Simulation summary

the Mo-Ag-Cu compound Mo2Ag2Cu in No. 107 (uniaxially strained by +2.4% along [001]) was studied in r²SCAN, where its near-Fermi-level density of states (DOS, window half-width ≈ 0.2 eV) equals 0.675 states/eV per atom, its E_strain equals 2.947 meV/atom and its applied uniaxial stress (σ > 0 for tension) equals 2.685 GPa.
Within GGA-PBEsol, the scandium nitride Sc3N in No. 193 is found to have a near-Fermi-level density of states (DOS, window half-width ≈ 0.2 eV) of 1.321 states/eV per atom.